Task: estimate the RPBE//rev-vdW-DF2 result for the step in which adsorbed CH$_{3}$OH and adsorbed I react to give adsorbed CH$_{3}$O and adsorbed HI on Mo(321).
Answer: E$_{a}$ relative to separately adsorbed reactants 1.08 eV

Task: estimate the scalar-relativistic r²SCAN result for the Hf + Au system (two neutral atoms in free space) (most stable electronic state found within the spin-unrestricted approach).
Answer: spin-squared expectation value ⟨S²⟩ at 1 Å 3.76, spin-squared expectation value ⟨S²⟩ at 1.1 Å 3.76, spin-squared expectation value ⟨S²⟩ at 1.2 Å 3.76, spin-squared expectation value ⟨S²⟩ at 1.3 Å 3.76, spin-squared expectation value ⟨S²⟩ at 1.4 Å 3.76 and spin-squared expectation value ⟨S²⟩ at 1.5 Å 3.76

Q: What does DFT (LDA) give for polar orthorhombic (Pca21) ZrO$_{2}$ with Ca on 3.12% of the cation sites and compensating vacancies on 1.56% of the O sites (film orientation (111), +1% biaxial strain, Zr$_{31}$CaO$_{63}$ simulation cell, one quasi-random structure) (remark: not checked against measurements)?
A: The mean strain-clamped static permittivity, electronic plus ionic is 25.8, the ε$_{⊥}$ (static, normal to the film plane, fixed strain) is 25.9, the mean high-frequency relative permittivity is 5.42, the ε$_{11}$^S (static, a = long axis) is 21.8, the b-axis static k value at fixed strain is 27.4 and the static relative permittivity ε$_{r}$ along the polar c-axis at constant strain is 28.1.

Q: What does r²SCAN with semicore states give for an O atom (bonded to 1 Ga and 2 Zn at 1.84 to 1.95 Å) in amorphous In-Ga-Zn oxide (In:Ga:Zn = 1:2:1) (defect-free, quenched sample 1) (remark: such values missed their lab check; a learned potential made the glass)?
A: The C_Q (e²qQ/h) of ¹⁷O is 5.72 MHz.

Q: What does HSE06 on r²SCAN geometries give for an O atom (bonded to 2 In and 2 Ga; 2.96 Å from the defect) at interstitial H (charge -1; as H on metal; nearest metals Ga at 1.7 Å, In at 2.0 Å, In at 2.7 Å, Ga at 3.1 Å and Ga at 3.1 Å) in amorphous InGaZnO$_{4}$ quenched at 270 K/ps (remark: such values missed their lab check; a learned potential made the glass; usually not the lowest form at this charge)?
A: The C_Q (e²qQ/h) of ¹⁷O is 1.41 MHz.

Task: estimate the CCSD(T)//ωB97X-D3(BJ) result for the gas-phase dissociative ionization e⁻ + Si(vinyl)F → SiF + C2H3⁺ + 2 e⁻ (remark: not checked against measurements).
Answer: thermochemical onset at 0 K 12.28 eV

Task: estimate the DFT-r2SCAN result for a substitutional Mn impurity at the Si site in beta-Si$_{3}$N$_{4}$ [P6$_{3}$/m] (charge state -2, 5 unpaired electrons).
Answer: Mn displacement from the ideal lattice site 0.08 angstrom

Q: What does transition-state theory on HSE06-D3(BJ)//r²SCAN+rVV10 give for MoF6 adsorbed on a full inhibitor layer of butylphosphonic acid (bound by BuPO3H2 + OH* → PC4H10O3* + H2O; 5.4 per nm²), less one molecule per cell, on non-crystalline Al$_{2}$O$_{3}$ with 7.2 surface OH groups per square nanometer (A = 1.11 nm², P = 10 Pa) (remark: not checked against measurements; one patch of a glass that a learned potential made; the reference layer relaxed to a lower form; the slab has a lower form; with estimated vibrations)?
A: The log10 of the equilibrium site occupancy (fraction of sites) by the intact molecule at 400 °C, neglecting reactions is -5.5.